We ran GGA-PBEsol on the (001) surface plane of rocksalt aluminum arsenide (#225) (5.2 Å film) and found that its surface energy is 0.44 J/m2.
We ran PW91 on the (001) surface of CsI3 (Pnma) (15.7 Å film) (remark: doubtful: it includes the strain energy of another functional's geometry) and found that its surface energy is 0.07 J/m2.
When the (11-20) surface plane of Ge₂Si₃C₃Sn₂ (#160) (5.4 Å film) is calculated with GGA-PBE, the surface energy is 0.83 J/m2.
We ran Vashishta (force field) on the (110) surface plane of zincblende indium phosphide (6.2 Å film) and found that its surface energy is 0.60 J/m2. Experimentally, it has a surface energy of 0.86 J/m² ((110) face, fracture surface energy).